{"compound": "PdNi5", "space_group": "P-6m2", "system": "(11-20) surface, 7.6 Å film", "method": "vdW-DF-C09", "work function [eV]": 4.53}
{"compound": "AgAuNi₂Sn₄", "space_group": "C2/m", "system": "neutral antisite gold on the nickel sublattice (Au_Ni), 32-atom simulation cell", "method": "r²SCAN", "density of states within about 0.4 eV of the Fermi energy [states/eV per atom]": 0.395}
{"compound": "Al₃Au₄", "space_group": "I4/mmm", "system": "(110) surface, 12.2 Å thick film", "method": "optB86b-vdW", "remark": "doubtful", "density of states within about 0.2 eV of the Fermi energy [states/eV per atom]": 0.313}
{"compound": "Ba₃Fe₂HfO₉", "space_group": "P3̄m1", "system": "neutral vacant barium site (Va_Ba) (site 2 of 2), supercell size: 30 atoms, reference: pure elements", "method": "HSE06", "remark": "doubtful: it includes the strain energy of another functional's geometry", "formation enthalpy [eV]": 9.53}
{"compound": "Y2Ag2Te3Se", "space_group": "P-3m1", "method": "r²SCAN", "average electron effective mass [m_0]": 0.45}
{"compound": "NaPRb₂", "space_group": "P6₃/mmc", "system": "(101̄0) surface, 9.1 Å thick film", "method": "r²SCAN+SOC", "remark": "doubtful: it includes the strain energy of another functional's geometry", "surface formation energy [J m-2]": 0.37}
{"compound": "IrRhZn4Si2", "space_group": "P-6m2", "system": "(11-20) surface, 10.1 Å film", "method": "HISS", "remark": "doubtful: the cell's symmetry or starting geometry may have kept it from a lower structure", "work function [eV]": 4.88}
{"compound": "SrCaAg3", "space_group": "Cmcm", "method": "r²SCAN", "lattice parameter a [Å]": 4.075, "lattice parameter b [Å]": 28.18, "length of lattice vector c [Å]": 4.660, "theoretical density [g cm⁻³]": 5.603, "average nearest-neighbour interatomic distance [Å]": 2.958, "minimum distance between any two atoms [Å]": 2.733}
{"compound": "Ag2CuSnSe4", "space_group": "I-42m", "system": "(100) surface, 5.7 Å film", "method": "r²SCAN", "work function [eV]": 5.21}
{"compound": "Ir₃Zn₇", "space_group": "C2/m", "system": "(100) surface, 13.3 Å thick film", "method": "HSE06", "work function [eV]": 4.73}
{"compound": "B₂CCeRh₂", "space_group": "I4/mmm", "system": "(100) surface, 7.6 Å thick film", "method": "r²SCAN", "remark": "doubtful: the average over energy may be far from the value at the Fermi level itself, and can even change the other way", "density of states within about 0.2 eV of the Fermi energy [states/eV per atom]": 1.363}
{"compound": "Hf3Zr2TaN6", "space_group": "P3m1", "system": "S substituting for N (site 5 of 6), 1 in 24", "method": "r²SCAN", "lattice parameter a [Å]": 3.138, "length of lattice vector c [Å]": 16.60, "average distance from the dopant site to its 6 nearest neighbors [Å]": 2.423, "atomic volume change ΔΩ/Ω_0 [%]": 2.042}